Computed values

K2CmF6 [Immm] | r2SCAN meta-GGA | dNN(Cm–F): 2.18 Å | shortest K–F distance: 2.66 Å
TlGaI4 [P21/c] | r²SCAN+rVV10 | shortest Ga–I distance: 2.56 Å | shortest Tl–I distance: 3.50 Å